## hydroxylated β-Ga2O3(010), with 5.8 terminal OH and 5.8 bridging OH per nm², reaction (O)2GaEt* + H2O → (O)2Ga(OH)* + C2H6 (co-reactant's ligand exchange; following O-H* + GaEt3 → O-GaEt2* + C2H6 and then O-H* + O-GaEt2* → (O)2GaEt* + C2H6; the grafted Ga is bonded to two O and two OH of the surface), 1.37 nm² cell
r2SCAN+rVV10 results
zero-point correction to Ea from the adsorbed state: -0.13 eV
ΔE_ZPE of the TS with respect to the separated reactants: 0.00 eV
ZPE(adsorbed state before reaction) − ZPE(separated reactants): 0.13 eV
change in the reaction energy on including ZPE, for separated reactants going to separated products: 0.06 eV

## bare anatase TiO2(001) surface, etch step *TiF + HF(g) → *TiF-F + H (on 1 OH) (HF splitting its H-F bond; once the site has reacted with 1 HF), 1.28 nm² cell
r2SCAN+rVV10 results
zero-point vibrational energy correction to the barrier from the adsorbed state: -0.02 eV
ZPVE correction to the saddle-point energy relative to isolated reactants: 0.06 eV
ZPE correction to E_ads before reaction: 0.08 eV
ΔZPE of reaction (separated reactants → product): 0.11 eV

## Si0.5Ge0.5(100) 2×1 with a single Cl bonded to each dimer atom, etch step Cl2(g) → Cl (held as an anion, near the surface but with no covalent bond to it) + Cl (on the site's own Ge and its neighbour Si), with the surface's Ge-Si (the named bond) parted (the first reaction of Cl2 near the Ge-Si dimer bond of (*Si)2(*SiCl)GeCl), at a site where one Si atom starts bonded to Cl at 2.04, Ge at 2.38, Ge at 2.39, Ge at 2.46 Å, 1.22 nm² cell
r2SCAN+rVV10 results
remark: one random arrangement of the alloy
zero-point vibrational energy correction to the barrier from the adsorbed state: -0.01 eV
ZPVE correction to the saddle-point energy relative to isolated reactants: 0.00 eV
ZPE correction to E_ads before reaction: 0.01 eV
ΔZPE of reaction (separated reactants → product): 0.03 eV

## hydroxylated α-Al2O3(0001), with 15.3 bridging OH per nm², reaction O-SiMe3* + TiCl4 → O-TiCl3* + SiMe3Cl (inhibitor's displacement; following O-H* + SiMe3(NMe2) → O-SiMe3* + HNMe2; the grafted Si is bonded to one O of the surface), 1.37 nm² cell
r2SCAN+rVV10 results
remark: other bonds change too
zero-point correction to Ea from the adsorbed state: -0.02 eV
ΔE_ZPE of the TS with respect to the separated reactants: 0.00 eV
change in the reaction energy on including ZPE, for separated reactants going to separated products: 0.00 eV

## Si(100)-(2×1), with one F on each dimer atom, etch step (*Si)2(*SiF)Si• + CH3Cl(g) → (*Si)2(*SiF)SiCl + CH3(g) (the dangling bond taking Cl from CH3Cl), 1.18 nm² cell
r2SCAN+rVV10 results
ZPE(TS) − ZPE(adsorbed reactant): -0.08 eV
ΔE_ZPE of the transition state vs. separated reactants: -0.05 eV
ΔE_ZPE of adsorption into the pre-reaction state: 0.03 eV
ZPVE term in ΔEr (sep. reactants → sep. products): -0.17 eV

## SiO2(101) surface (α-cristobalite) bearing 4.9 OH/nm² as single silanols, reaction O-HfCl3* + HCOOH → O-HfCl2(O2CH)* + HCl (co-reactant's ligand exchange; following O-H* + HfCl4 → O-HfCl3* + HCl; the grafted Hf is bonded to one O and one OH of the surface), 1.63 nm² cell
r2SCAN+rVV10 results
remark: the saddle may be that of another motion
zero-point correction to Ea from the adsorbed state: -0.13 eV
ΔE_ZPE of the TS with respect to the separated reactants: -0.08 eV

## Mo(110) with its terrace covered by 8.0 F per nm², etch step *MoO2F + *F → MoO2F2(g) (the Mo is an adatom, and takes F from the terrace), 1.12 nm² cell
r2SCAN+rVV10 results
remark: the saddle covers only part of the step; the saddle may be that of another motion
zero-point correction to the activation barrier (from an intermediate): -0.02 eV

## Ge(100) 2×1 with both atoms of every dimer bearing one Cl, etch step (*Ge)2(*GeCl)GeCl + HCl(g) → (*Ge)2GeCl2 + *GeHCl (HCl breaking the Ge-Ge dimer bond), 1.28 nm² cell
r2SCAN+rVV10 results
zero-point vibrational energy correction to the barrier from the adsorbed state: -0.06 eV
ZPVE correction to the saddle-point energy relative to isolated reactants: -0.03 eV
ZPE correction to E_ads before reaction: 0.02 eV
ΔZPE of reaction (separated reactants → product): 0.05 eV

## Ru(0001) with its terrace covered by 4.0 Br per nm², etch step *RuBr + *Br → RuBr2(g) (the Ru is an adatom, and takes Br from the terrace), 1.01 nm² cell
r2SCAN+rVV10 results
ΔZPE of the barrier: 0.00 eV

## bare wurtzite ZnO(10-10), ligand transfer O* + SO2Cl2 → O-SO2Cl* + Cl*, which hands Cl to a top Zn atom (originally bonded to 3 O), 1.34 nm² cell
r2SCAN+rVV10 results
zero-point vibrational energy correction to the barrier from the adsorbed state: -0.02 eV
ZPVE correction to the saddle-point energy relative to isolated reactants: 0.00 eV
ZPE correction to E_ads before reaction: 0.02 eV
ΔZPE of reaction (separated reactants → product): 0.04 eV

## clean Si(001)-2×1, strained by +1.5% in its plane, reaction P (adatom) + Si (top layer) → P (top layer) + Si (adatom) (an adatom's exchange into the top layer), 2.44 nm² cell
r2SCAN+rVV10 results
remark: a bare dimer is flat rather than buckled in some state; on this stretched face a flat dimer may be lower
ZPE correction to the barrier: -0.02 eV
zero-point correction to ΔE_rxn: -0.01 eV

## hydroxylated monoclinic ZrO2(001), with 7.5 bridging OH per nm², reaction O-H* + Ti(OiPr)4 → O-Ti(OiPr)3* + iPrOH (first ligand exchange), 1.07 nm² cell
r2SCAN+rVV10 results
remark: crowded by its periodic images
zero-point correction to Ea from the adsorbed state: -0.07 eV
ΔE_ZPE of the TS with respect to the separated reactants: -0.07 eV

## (100)-oriented β-ZrF4 surface, ligand transfer F* + SiCl(CH3)3 → Cl* + SiF(CH3)3, which hands Cl to a top Zr atom (originally bonded to 6 F), 1.54 nm² cell
r2SCAN+rVV10 results
zero-point vibrational energy correction to the barrier from the adsorbed state: -0.02 eV
ZPVE correction to the saddle-point energy relative to isolated reactants: -0.01 eV
ZPE correction to E_ads before reaction: 0.01 eV
zero-point correction to ΔEr, non-interacting reactants to non-interacting products: 0.01 eV

## TiN(111), with a full layer of O in the places of the next N, and H on one O in three, etch step *Ti + *OH + HF(g) → *Ti-F + H2O(g) (HF turning OH into H2O), 0.93 nm² cell
r2SCAN+rVV10 results
zero-point vibrational energy correction to the barrier from the adsorbed state: 0.00 eV
ZPVE correction to the saddle-point energy relative to isolated reactants: 0.08 eV
ZPE correction to E_ads before reaction: 0.08 eV
zero-point correction to ΔEr, non-interacting reactants to non-interacting products: 0.01 eV

## clean GaN(000-1)-2×2 with Ga adatoms, reaction Ga(CH3)3(g) → Ga(CH3)2* + CH3* (dissociative adsorption; Ga(CH3)2 goes to the N rest atom and CH3 to the Ga adatom) at an adatom and the nearest rest atom (bare Ga and bare N), 1.05 nm² cell
r2SCAN+rVV10 results
zero-point correction to Ea from the adsorbed state: 0.00 eV
ΔE_ZPE of the TS with respect to the separated reactants: -0.01 eV
ZPE(adsorbed state before reaction) − ZPE(separated reactants): 0.00 eV
ΔZPE of reaction (separated reactants → product): 0.02 eV

## hydrogen-terminated 4H-SiC (0001) with bilayer-height steps, reaction H(g) + H* → H2(g) (abstraction by a radical) at a surface C atom at a step's edge, 2.62 nm² cell
r2SCAN+rVV10 results
zero-point correction to Ea from the adsorbed state: -0.06 eV
ΔE_ZPE of the TS with respect to the separated reactants: -0.04 eV
ZPE(adsorbed state before reaction) − ZPE(separated reactants): 0.02 eV
change in the reaction energy on including ZPE, for separated reactants going to separated products: -0.03 eV

## W(110)-(2×1)-O surface (0.5 ML, threefold hollow sites), reaction HfCl4 → HfCl3* + Cl* (dissociative adsorption), 1.13 nm² cell
r2SCAN+rVV10 results
zero-point correction to Ea from the adsorbed state: 0.00 eV
ΔE_ZPE of the TS with respect to the separated reactants: 0.02 eV
ZPE(adsorbed state before reaction) − ZPE(separated reactants): 0.03 eV
ΔZPE of reaction (separated reactants → product): 0.03 eV

## α-AlF3 (01-12) surface with one additional AlF3 unit on it, ligand transfer F* + SiHCl(CH3)2 → H* + SiFCl(CH3)2, which hands H to the added Al atom (originally bonded to 5 F), 1.92 nm² cell
r2SCAN+rVV10 results
zero-point vibrational energy correction to the barrier from the adsorbed state: -0.01 eV
ZPVE correction to the saddle-point energy relative to isolated reactants: 0.03 eV
ZPE correction to E_ads before reaction: 0.04 eV
zero-point correction to ΔEr, non-interacting reactants to non-interacting products: -0.02 eV

## bare Cu(111), etch step HCl(g) → Cl (on 3 Cu) + H (on 3 Cu) (HCl breaking its H-Cl bond), 0.88 nm² cell
r2SCAN+rVV10 results
zero-point vibrational energy correction to the barrier from the adsorbed state: -0.10 eV
ZPVE correction to the saddle-point energy relative to isolated reactants: -0.10 eV
ZPE correction to E_ads before reaction: 0 eV
ΔZPE of reaction (separated reactants → product): 0.02 eV

## amorphous InGaZnO4 with 6.9 OH per nm², reaction O-Ga(NMe2)2* + H2O → O-Ga(NMe2)(OH)* + HNMe2 (co-reactant's ligand exchange; following O-H* + Ga(NMe2)3 → O-Ga(NMe2)2* + HNMe2; the grafted Ga is bonded to one O and one OH of the surface), 1.16 nm² cell
r2SCAN+rVV10 results
remark: one patch of a glass that a learned potential made
zero-point correction to Ea from the adsorbed state: -0.11 eV
ΔE_ZPE of the TS with respect to the separated reactants: -0.01 eV
ZPE(adsorbed state before reaction) − ZPE(separated reactants): 0.10 eV
change in the reaction energy on including ZPE, for separated reactants going to separated products: 0.06 eV

## clean Si0.25Ge0.75(001)-2×1, strained to the lattice of Si (−3.0%), reaction SiH2Cl2(g) → SiHCl2* + H* (dissociative adsorption) at the two atoms of one dimer (bare Si and bare Si), 2.36 nm² cell
r2SCAN+rVV10 results
remark: one random arrangement of the alloy
zero-point correction to Ea from the adsorbed state: -0.01 eV
ΔE_ZPE of the TS with respect to the separated reactants: -0.01 eV
ZPE(adsorbed state before reaction) − ZPE(separated reactants): 0.00 eV
ΔZPE of reaction (separated reactants → product): 0.02 eV

## β-Si3N4(0001) terminated with 6.0 NH2 and 6.0 NH groups per nm², reaction N-H* + SiMe3(NHSiMe3) → N-SiMe3* + SiMe3(NH2) (first ligand exchange), 1.50 nm² cell
r2SCAN+rVV10 results
zero-point correction to Ea from the adsorbed state: -0.03 eV
ΔE_ZPE of the TS with respect to the separated reactants: 0.01 eV
ZPE(adsorbed state before reaction) − ZPE(separated reactants): 0.03 eV
change in the reaction energy on including ZPE, for separated reactants going to separated products: 0.01 eV

## hydroxylated (110) face of rutile SnO2 with 4.7 terminal OH and 4.7 bridging OH per nm², reaction O-H* + ZnCl2 → O-ZnCl* + HCl (first ligand exchange), 1.29 nm² cell
r2SCAN+rVV10 results
remark: sensitive to the slab's thickness
zero-point correction to Ea from the adsorbed state: -0.10 eV
ΔE_ZPE of the TS with respect to the separated reactants: -0.09 eV
ZPE(adsorbed state before reaction) − ZPE(separated reactants): 0.02 eV
change in the reaction energy on including ZPE, for separated reactants going to separated products: -0.12 eV

## Au(111) with 0.9 Cl per nm² on its terrace, etch step *Au + *Cl → AuCl(g) (the Au is an adatom, and takes Cl from the terrace), 1.16 nm² cell
r2SCAN+rVV10 results
ΔZPE of the barrier: 0.00 eV
zero-point energy correction to the reaction energy, products separated: -0.02 eV